Task: estimate the DFT-r2SCAN result for La4Pt3Ga in Pmm2.
Answer: L* (CIELAB colour) 72, CIELAB a* 1, b* (CIELAB color) 1 and chroma (C*_ab) 2

Task: estimate the DFT-r2SCAN result for WRuIr6 in P4/mmm.
Answer: L* (CIELAB colour) 86, CIELAB a* 0.00, b* (CIELAB color) 0.00 and chroma (C*_ab) 0.00

Task: estimate the r2SCAN+rVV10 result for Co₂PdSe₆ in C2/m.
Answer: L* (CIELAB colour) 77, CIELAB a* -3, b* (CIELAB color) -2 and chroma (C*_ab) 3

Task: estimate the DFT-r2SCAN result for CuNbTi in P4/nmm.
Answer: L* (CIELAB colour) 81, CIELAB a* 4, b* (CIELAB color) 2 and chroma (C*_ab) 4